{"formula": "(321) Zr9Pt11 surface", "sg": "I4/m, no. 87", "case": "Zr2Pt2-terminated, with Zr2Pt2 and Zr beneath and, on the other side, Pt-terminated, with Pt and Pt beneath", "xc": "r2SCAN meta-GGA", "average surface formation energy [J/m^2]": 1.60, "mean tensile surface stress τ (in-plane average) [N/m]": 1.0}
{"formula": "gurimite (Ba3V2O8)", "case": "neutral oxygen-site vacancy (v_{O}), site 6c at 0 0 0.33, O-rich", "xc": "r2SCAN meta-GGA", "unrelaxed defect formation energy [eV]": 5.79, "net magnetic moment change Δμ [Bohr magnetons]": 0.0}
{"formula": "(130) CaPtO3 surface", "sg": "Cmcm, no. 63", "case": "CaO-terminated, with 2 O beneath", "xc": "r2SCAN meta-GGA", "unoccupied surface-state position below the conduction band edge [eV]": 1.12, "direction-averaged surface stress (tensile positive) [N/m]": 2.0}
{"formula": "cubic Sc2O3", "case": "fluorine-for-oxygen substitution next to an aluminum-for-scandium substitution (F_{O}–Al_{Sc})", "xc": "HSE06 hybrid DFT", "M_tot (q = +1) [Bohr magnetons]": 0, "M_tot (q = 0) [Bohr magnetons]": 1, "M_tot (q = -1) [Bohr magnetons]": 0}
{"formula": "wurtzite GaN", "case": "Sn_{i} migration, q = +4", "xc": "r2SCAN meta-GGA", "remark": "In r2SCAN a form with the displaced host atom further from the guest, or the host further rearranged, lies up to 0.5 eV below the lowest compact form", "(0 0 1) in-plane migration barrier [eV]": 2.00, "upper-bound estimate of the three-dimensional migration energy barrier [eV]": 2.48}
{"formula": "In3AlO6", "sg": "R-3", "case": "In vacancy, in the growth that favours it most", "xc": "r2SCAN with HSE06 band edges", "formation energy E_f of the defect with charge +1 for a Fermi level at the top of the valence band [eV]": 4.48, "formation energy E_f of the defect with charge 0 for a Fermi level at the top of the valence band [eV]": 5.63, "formation energy E_f of the defect with charge -2 for a Fermi level at the top of the valence band [eV]": 9.02, "formation energy E_f of the defect with charge -3 for a Fermi level at the top of the valence band [eV]": 11.18}
{"formula": "Mg4TeSe2S", "sg": "P-4m2, no. 115", "case": "magnesium-site vacancy (V_{Mg}), site 2g at 0 0.5 0.15, in the growth that favours it most", "xc": "r2SCAN+rVV10 with HSE06 band edges", "E_form (EF at midgap) [eV]": 1.28}
{"formula": "(10-11) LaY2Cu2Al7 surface", "sg": "R-3m, no. 166", "case": "terminated by a half layer of La, with Al beneath", "xc": "r2SCAN meta-GGA", "work function [eV]": 3.1}
{"formula": "(110) Cu2MgSiSe4 surface", "sg": "Pmn2_1, no. 31", "case": "MgSe-terminated, with CuSe beneath, from the bulk band edges", "xc": "HSE06 hybrid DFT", "E_vac − E_CBM [eV]": 3.5}
{"formula": "Mg2ZnTe3", "sg": "Cc, no. 9", "case": "nitrogen-for-tellurium substitution (N_{Te}), site 4a at 0.38 0.24 0.62", "xc": "r2SCAN+rVV10 with HSE06 band edges", "remark": "further charges may be stable", "number of unpaired electrons per defect of charge 0": 1, "number of unpaired electrons per defect of charge -1": 0.00}
{"formula": "(001) CoGa3 surface", "sg": "P4_2/mnm, no. 136", "case": "Ga-terminated, with Ga beneath and, on the other side, CoGa-terminated, with Ga beneath", "xc": "r2SCAN meta-GGA", "average surface formation energy [J/m^2]": 1.35, "mean tensile surface stress τ (in-plane average) [N/m]": 0.5}
{"formula": "(10-10) Nd3BeCrS7 surface", "sg": "P6_3, no. 173", "case": "Nd-terminated, with S, S and BeS beneath", "xc": "r2SCAN meta-GGA", "remark": "4f moments left out", "local moment on the chromium atoms nearest the surface [Bohr magnetons]": 2.65}
{"formula": "(120) ZnAlON surface", "sg": "Pca2_1, no. 29", "case": "ZnAlON-terminated, with ZnAlON beneath, from the bulk band edges", "xc": "r2SCAN meta-GGA", "VBM depth below vacuum [eV]": 6.2}
{"formula": "SrCaIrZn", "sg": "R3m, no. 160", "xc": "r2SCAN+rVV10", "layer exfoliation energy [meV/Å²]": 38.3, "exfoliation energy [meV per atom]": 153, "Fermi-level DOS of the isolated layer [per eV per atom]": 0.86, "electrostatic potential step across the monolayer [eV]": 0.17, "monolayer thickness between outermost atomic centers [Å]": 3.67}
{"formula": "(10-11) AgCSO3F3 surface", "sg": "R-3, no. 148", "case": "F-terminated, with AgO beneath, from the bulk band edges", "xc": "HSE06 hybrid DFT", "VBM depth below vacuum [eV]": 7.6}
{"formula": "Cd4Te3Se", "sg": "P-43m, no. 215", "case": "cadmium-site vacancy (V_{Cd})", "xc": "r2SCAN+rVV10 with HSE06 band edges", "photoluminescence linewidth at 300 K for recombination of a conduction-band electron with the defect in charge state -1 [eV]": 0.32}